First-principles data

IrCoCuAl (F-43m); DFT (PBEsol); calculated band gap: 0.00 eV
CaAu2GaGe (I4mm); HSE06 hybrid DFT; density of electronic states g(E) within roughly 0.2 eV on either side of the Fermi level: 0.330 states/eV per atom
CaMgC3 (Pmn21); PET-OMat-S (machine-learned potential); volume per atom: 14.8 A^3/atom
tetragonal zircon BiVO4 (I41/amd), +1.6% uniaxial strain along [100], other dimensions held; MACE-MPA-0 (machine-learned potential); frequency of the lowest Γ-point optical mode (negative values denote imaginary frequencies): 48.87 cm^-1
Rh2CdIn (P4/mmm); DFT (PBEsol); volume per atom: 16.0 A^3/atom
ZrTa2W3 (P4/mmm); rev-vdW-DF2; density of electronic states g(E) within roughly 0.2 eV on either side of the Fermi level: 0.990 states/eV per atom
CaAuF5 (P-1), +0.5% biaxial strain in the (001) plane; HSE06 hybrid DFT; calculated band gap: 4.52 eV
Ta2S5 (C2/c); DFT (PBEsol) (remark: without LO-TO splitting); highest phonon wavenumber at q = 0 (without LO–TO splitting): 455 cm^-1
Na2TiSe3 (Imm2), on the lattice of Ag2TiSe3; r2SCAN meta-GGA; mean nearest-neighbour distance: 2.438 Å; average Na-site bond length (4 nearest neighbors): 2.679 Å
MgPb2SnS4 (C2/m); DFT-LDA (remark: doubtful: the gap is so narrow that the bands may be inverted); effective mass of electrons: 0.24 m_e
Ti3N4 (R-3m); r2SCAN meta-GGA; enthalpy of formation: -1.53 eV per atom
Nb3Zn (Pm-3n); r2SCAN meta-GGA; enthalpy of formation: -0.02 eV per atom
Li2ZnSiS4 (Pmn21); r2SCAN+D4; mean electronic dielectric constant ε∞: 4.333; polarization-averaged long-wavelength refractive index: 2.082
Ca2HfVSb4 (P2/m), on the lattice of Ca2HfZrSb4; rVV10; density of electronic states g(E) within roughly 0.2 eV on either side of the Fermi level: 0.600 states/eV per atom; spin polarization near the Fermi level: 60.43 %; maximum site-projected spin moment: 1.785 μB
InGa2AlSb4 (P3m1); PBEsol+D3 (remark: doubtful: it includes the strain energy of another functional's geometry); enthalpy of formation: -0.08 eV per atom
AgRhO2 (P63/mmc); HSE06 hybrid DFT; calculated minimum vertical band gap: 2.504 eV